Computed values

ordered Ir₂Te₂.₂₅S₀.₇₅ (P1) / r²SCAN-L (remark: doubtful: it includes the strain energy of another functional's geometry) / formation energy referenced to the Pbcn phases of Ir₂S₃ and Ir₂Te₃ 84.53 meV atom⁻¹